Computed values

Compound & Space group & System & Method & Remark & Result & lab value \\
\hline
Ga$_{4}$P$_{2}$AsSb & P$\bar{4}$2m, No. 111 & - & PBEsol & - & G$_{H}$ 43.05 GPa; Young's modulus E in the Hill approximation 107.3 GPa; elastic constant C$_{11}$ 111.9 GPa; elastic constant C$_{12}$ 50.39 GPa; elastic constant C$_{13}$ 49.98 GPa & - \\
NiZrSb & P6$_{3}$mc, No. 186 & - & vdW-DF3-opt2 & - & DOS within ~0.2 eV of E$_{F}$ 0.483 states/eV per atom & - \\
LaScNi4In2 & P-6m2 & - & HSE06 & without LO-TO splitting & ω$_{max}$(Γ) 244 1/cm & - \\
TiSn$_{2}$Se$_{6}$ & R$\bar{3}$, No. 148 & - & rVV10 & doubtful: it relaxed to a cell whose proportions differ from the given one's by over 8% & compression modulus 38 GPa & - \\
Ni3CuSn2 & P6/mmm & - & SevenNet-l3i5 (machine-learned potential) & - & lowest zone-center optical phonon frequency (negative if imaginary) 80.73 1/cm & - \\
AlCo$_{7}$ & Fm$\bar{3}$m, No. 225 & - & HSE06 & without LO-TO splitting & ω$_{max}$(Γ) 346 1/cm & - \\
Cd2Si2PSbAs2 & C2 & +1% uniaxial strain along [010] & PBEsol & - & lowest zone-center optical phonon frequency (negative if imaginary) 44.43 1/cm & - \\
Cr$_{7}$Nb & I4/mmm, No. 139 & - & PBEsol & - & compression modulus 260 GPa & - \\
1T-HfSe2 & P-3m1 & -1.6% uniaxial strain along [11-20] & LDA & - & cell volume per atom 22.9 Å^3/atom & - \\
GaAl$_{2}$Ag$_{3}$O$_{6}$ & C2/m, No. 12 & - & r2SCAN & - & cell volume per atom 11.3 Å^3/atom & - \\
Ti$_{2}$YN$_{3}$ & I4/mmm, No. 139 & - & r2SCAN & - & cell volume per atom 11.3 Å^3/atom & - \\
Ni$_{6}$Zr$_{2}$HfSc$_{3}$ & C2/m, No. 12 & +1% (001) biaxial strain & HISS & - & DOS within ~0.4 eV of E$_{F}$ 0.481 states/eV per atom; energy relative to the unstrained structure 1.467 meV/atom; average in-plane stress (σ$_{xx}$ + σ$_{yy}$)/2 (tensile > 0) 1.546 GPa & - \\
Al$_{3}$VZr$_{2}$ & R$\bar{3}$m, No. 166 & - & HSE12s & doubtful & G$_{H}$ 96.71 GPa; Young's modulus E in the Hill approximation 226.5 GPa; elastic constant C$_{11}$ 234.5 GPa; elastic constant C$_{12}$ 50.50 GPa; elastic constant C$_{13}$ 55.10 GPa; elastic constant C$_{33}$ 243.0 GPa & - \\
B19 PtNb & - & - & SevenNet-0 (machine-learned potential) & without LO-TO splitting & ω$_{max}$(Γ) 185 1/cm & - \\
ThCs$_{2}$Rb$_{2}$O$_{4}$ & C2/m, No. 12 & - & SevenNet-l3i5 (machine-learned potential) & - & heat of formation -2.01 eV atom⁻¹ & - \\
MgAgAsS$_{4}$ & I$\bar{4}$, No. 82 & - & PBEsol & - & ε$_{s}$ 10.0 & - \\
MnMoV$_{2}$ & F$\bar{4}$3m, No. 216 & - & HSE03 & - & cell volume per atom 12.8 Å^3/atom & - \\
Al$_{3}$InSb$_{2}$P$_{2}$ & P3m1, No. 156 & uniaxial strain ∥ [1$\bar{1}$00]: +1% & PET-MAD-S 1.6 (machine-learned potential) & - & energy relative to the unstrained structure 0.648 meV/atom; applied uniaxial stress (σ > 0 for tension) 0.811 GPa & - \\
Zr2NbAu & P4/mmm & - & r²SCAN-L & - & cell volume per atom 20.2 Å^3/atom & - \\
Ba3MgZn2Cu6 & C2/m & - & PET-OMAD-S (machine-learned potential) & - & heat of formation -0.05 eV atom⁻¹ & - \\
Ca$_{2}$TeI$_{2}$ & R$\bar{3}$m, No. 166 & in the Sr$_{2}$TeI$_{2}$ lattice & LDA & - & calculated band gap 2.57 eV & - \\
Nb$_{3}$Ta$_{2}$Ge & R$\bar{3}$m, No. 166 & - & MACE-MPA-0 (machine-learned potential) & - & G$_{H}$ 74.36 GPa; Young's modulus E in the Hill approximation 199.2 GPa; elastic constant C$_{11}$ 292.9 GPa; elastic constant C$_{12}$ 175.1 GPa; elastic constant C$_{13}$ 143.2 GPa; elastic constant C$_{33}$ 350.3 GPa & - \\
cubic BAs & F-43m & -1% uniaxial strain along [001] & PBEsol & - & calculated E$_{g}$^dir 3.136 eV & unstrained BAs (F-43m): smallest direct gap = 4.12 eV (298 K, ellipsometry) \\
SnAu$_{2}$BaO$_{2}$Se$_{2}$ & C2, No. 5 & - & BEEF-vdW & - & heat of formation -1.01 eV atom⁻¹ & - \\